Calculated properties

Task: estimate the r2SCAN+rVV10 result for BaAgNbS4 (space group P21/m).
Answer: 4d orbital population per Ag atom (occupied states) 9.8, centroid of the occupied Ag 4d PDOS (E_VBM = 0) -3.12 eV, 5p orbital population per Ba atom (occupied states) 6.0, centroid of the occupied Ba 5p PDOS (E_VBM = 0) -12.60 eV, 4d orbital population per Nb atom (occupied states) 3.9 and 3p orbital population per S atom (occupied states) 4.8

Task: estimate the r2SCAN meta-GGA result for Ti7VN8 (space group Fm-3m) (remark: metallic, and in good metals electrons carry most of the heat).
Answer: Pugh ratio (K/G) 1.44, longitudinal sound velocity 10.1 km s⁻¹, shear wave velocity 6.06 km s⁻¹, average elastic wave velocity vm 6.70 km s⁻¹, Debye temperature (ΘD) 944 K and theoretical minimum κL 2.8 W/(m·K)

Q: What does r2SCAN meta-GGA give for Sr2IrGa2 (space group C2/m)?
A: The rigidity modulus is 21.6 GPa, the Young's modulus E is 56.2 GPa, the transverse contraction ratio is 0.30, the mass per unit volume is 6.56 g cm⁻³, the bulk modulus (K) is 45.1 GPa and the universal elastic anisotropy (AU) is 0.64.

Task: estimate the r2SCAN meta-GGA result for Np(P2S6)2 (space group I41/a).
Answer: bulk elastic modulus 22 GPa

Task: estimate the r2SCAN meta-GGA result for Sr6Sn2N (space group Fm-3m).
Answer: Pugh ratio (K/G) 1.15, longitudinal sound velocity 3.93 km s⁻¹, shear wave velocity 2.49 km s⁻¹, average elastic wave velocity vm 2.74 km s⁻¹, Debye temperature (ΘD) 255 K and theoretical minimum κL 0.48 W/(m·K)

Task: estimate the r2SCAN+rVV10 result for Ca5Zn2Bi5 (space group C2/m).
Answer: optical dielectric constant (real part, 633 nm) 9.9 and imaginary part of the dielectric function at 633 nm 19

Task: estimate the r2SCAN meta-GGA result for CaFe2Ga2C (space group P4/mmm).
Answer: wavelength of the reflectance dip 580 nm and minimum reflectance of the dip 43 %

Task: estimate the r2SCAN+rVV10 result for Cs3FeSe3 (space group Cmce).
Answer: hole effective mass along the b axis 3.0 m0, hole effective mass along the c axis 7.8 m0 and hole effective mass along a 33 m0

Task: estimate the r2SCAN meta-GGA result for MgCoGa3 (space group Pnma).
Answer: shortest Co–Ga bond length 2.34 Å and shortest Mg–Co bond length 2.78 Å

Q: What does r2SCAN+rVV10 give for KSrSnCl5 (space group C2/c)?
A: The centroid of the occupied Cl 3p PDOS (E_VBM = 0) is -2.23 eV.

Q: What does r2SCAN meta-GGA give for Sc2SbSe (space group P-6m2)?
A: The C11 is 117 GPa, the C12 is 39.1 GPa, the C13 is 56.0 GPa, the C33 is 148 GPa and the C44 is 62.3 GPa.

Q: What does r2SCAN meta-GGA give for Co2VSe4 (space group C2/m)?
A: The relative change in magnetic moment per unit volumetric strain, (dM/M)/(dV/V) is 0.99 and the bulk modulus (K) is 88.0 GPa.